DFT results

Within WC, a neutral selenium monovacancy in a sheet of HfSSe (supercell of 36 atoms) (remark: doubtful) is found to have a WF of 4.78 eV.
A free-standing 2D crystal of HgSnSe<sub>3</sub> (space group P3m1, trigonal) (3 layers thick) was studied in LDA, where its mean density of states in a window of roughly ±0.2 eV centred on E<sub>F</sub> equals 0.478 states/eV per atom.